Compound & Symmetry & System & Theory & Workfunction [eV] \\
\hline
Zr2TiSe6 & - & V_Se (q = 0) defect in a sheet, 36-atom supercell & HSE06 hybrid DFT & 4.9 \\
Hf3Pd2NiGaAl2 & Amm2, no. 38 & (010)-oriented surface, 12.2 Å thick & mBEEF & 4.1 \\
Ca2Mg4Zn & R-3m & (0001) surface, 14.8 Å film & HSEsol & 3.8 \\
YIrPtSi2 & P4/nmm, no. 129 & (100)-oriented surface, 10.2 Å thick & r2SCAN meta-GGA & 4.4 \\
CaMgBi & - & (100) film, about 9 Å thick (on the ordered crystal's own axes), with La for the outermost Ca & rMS-RPBEl & 3.0 \\
Ba2Au2Sn & Immm, no. 71 & (100)-oriented surface, 9.5 Å thick & DFT (PBEsol) & 2.9 \\
SrTl3 & - & (111)-oriented film, thickness ~8 Å, Ba replacing the outermost Sr atoms & LDA+SOC & 3.0 \\
HfZrGa2 & I4_1md, no. 109 & (110)-oriented surface, 8.1 Å thick & DFT-LDA & 4.6 \\
Sc2PTe2 & - & sheet & r2SCAN+SOC & 5.7 \\
YPt2Pd3 & R-3m & (0001) surface, 21.1 Å film & r2SCAN+SOC & 4.2 \\
RhPdZnGa & P4mm & (110) surface, 6.4 Å film & TASK & 4.3 \\
Nb2In5 & P4/mbm, no. 127 & (100)-oriented surface, 15.0 Å thick & r2SCAN meta-GGA & 4.1 \\
Y3Cu2Al & P4/mmm, no. 123 & (110)-oriented surface, 9.7 Å thick & DFT (PBEsol) & 3.4 \\
TaNbWMo & P4mm, no. 99 & (110)-oriented surface, 6.8 Å thick & r2SCAN meta-GGA & 4.7 \\
Sr2Ag6Sn & P-3m1 & (11-20) surface, 11.9 Å film & DFT (PBEsol) & 3.8 \\
Ba2RhNi & R3m, no. 160 & (11-20)-oriented surface, 4.2 Å thick & DFT (PBEsol) & 2.5 \\